DFT results

Calculations on the gadolinium manganese hydride GdMn₂H₆ (F4̄3m) with DFT-r2SCAN yield a calculated bandgap of 1.53 eV.